rhombohedral Si2GeSn in #160, under +3% shear between [11-20] and [0001]
functional: SCAN
density of states within about 0.2 eV of the Fermi energy: 0.035 states/eV per atom

monoclinic AlGeSiO6 in #3, biaxially strained by +1.6% in the (001) plane
functional: LDA
density of states within about 0.2 eV of the Fermi energy: 0.735 states/eV per atom
strain energy: 2.423 meV/atom
average in-plane stress (σ_xx + σ_yy)/2 (tensile > 0): 1.634 GPa

hcp copper in #194, +2.25% biaxial strain in (10-10), no Poisson relaxation
functional: LDA (VWN)
density of states within about 0.2 eV of the Fermi energy: 0.333 states/eV per atom
average band velocity magnitude at E_F: 9.642 10⁵ m/s

Hg2AuBi in F-43m
functional: r²SCAN
remark: doubtful: the k-mesh, or the interpolation on it, may be too coarse
density of states within about 0.2 eV of the Fermi energy: 0.520 states/eV per atom
average band velocity magnitude at E_F: 8.149 10⁵ m/s

hexagonal ReWTe4 in #187
functional: r²SCAN
density of states within about 0.2 eV of the Fermi energy: 0.514 states/eV per atom

TaNb2C3 in Immm, +3% shear strain between [010] and [100]
functional: r²SCAN
density of states within about 0.2 eV of the Fermi energy: 0.320 states/eV per atom
strain energy: 5.563 meV/atom
shear stress τ: 5.390 GPa

trigonal Ge2SbGaTe5 in #156, biaxially strained by +0.8% in the (0001) plane
functional: rev-vdW-DF2
density of states within about 0.2 eV of the Fermi energy: 0.278 states/eV per atom
strain energy: 0.658 meV/atom
average in-plane stress (σ_xx + σ_yy)/2 (tensile > 0): 0.512 GPa

VReS4 in P-6m2, on the lattice of MoReS4
functional: rev-vdW-DF2
density of states within about 0.2 eV of the Fermi energy: 0.907 states/eV per atom
near-E_F spin polarization: 4.36 %
highest spin magnetic moment among all atomic sites: 0.321 μ_B